Sc2InTe2S2 (C2/m, #12) / PBEsol (remark: doubtful: the cell and its end members may not have kept one structure) / mixing energy relative to Sc3Te2S2 and In3Te2S2 in the C2/m structure 29.34 meV per atom